{"compound": "Si2AsH4", "space_group": "No. 148", "method": "a fit to the RPA's screening (on r²SCAN's bands)", "inverse range of the dielectric screening [Å⁻¹]": 0.90}